HgAl2O4 [Fd-3m]
functional: r2SCAN
energy of formation: -2.4 eV/atom

Ba2PtH4 [Pnma]
functional: r2SCAN+rVV10
energy of formation: -0.7 eV/atom

La8Pd9Se12 [I-42d]
functional: r2SCAN
energy of formation: -1.5 eV/atom

NaLi2In3Rh4F24 [R-3]
functional: r2SCAN
energy of formation: -2.4 eV/atom

Ag8CuMg15Ga7SnS32 [P1]
functional: HSEsol
energy of formation: -1.1 eV/atom

LiTi3O2 [P63/mmc]
functional: r2SCAN
energy of formation: -1.9 eV/atom

Ti6RhGa [Pmna]
functional: r2SCAN
energy of formation: -0.4 eV/atom

Mg2Ni12P7 [P-6]
functional: r2SCAN
energy of formation: -0.6 eV/atom

tin arsenide [Pbam]
functional: r2SCAN+rVV10
energy of formation: -0.1 eV/atom

Pt2GaSe6 [C2/m]
functional: r2SCAN+D4
energy of formation: -0.4 eV/atom

H2SiCO [P-62m]
functional: r2SCAN+rVV10
energy of formation: -1.1 eV/atom

CaScAl [I4/mmm]
functional: r2SCAN
energy of formation: -0.2 eV/atom